* ScMo5 (space group P4/mmm): optB88-vdW density of states within about 0.4 eV of the Fermi energy 0.827 states/eV per atom
* In₂Zn₂Sc₃Lu (space group I4mm, #107): HSE06 density of states within about 0.4 eV of the Fermi energy 0.478 states/eV per atom, modulus of rigidity (Hill average) 42.04 GPa, E_VRH 105.7 GPa, maximum zone-centre vibrational frequency of the computational cell 239.2 cm-1, enthalpy of mixing ΔH_mix from the P4/mmm end members Sc₂ZnIn and Lu₂ZnIn 5.745 meV per atom, polycrystalline Poisson's ratio ν (Hill average) 0.257